Q: What does rev-vdW-DF2 give for the band of the twist of CH2 bonded to C and N (mixed with the rock of CH3 bonded to C; wag of CH2 bonded to C and N; 6 modes per cell) at the reacting site after the step O-H* + Hf(NEt2)4 → O-Hf(NEt2)3* + HNEt2 on α-cristobalite SiO2(101) with 4.9 single silanols per nm² (1.6 nm² cell) (remark: such values missed their lab check in r2SCAN+rVV10; the product may have lower forms)?
A: The harmonic wavenumber (intensity-weighted mean) is 1280 cm-1.

Task: estimate the r2SCAN+rVV10 result for intragranular diffusion of Cu in bulk Ru (remark: the same calculation in r2SCAN missed its lab check).
Answer: activation energy including any defect formation 4.96 eV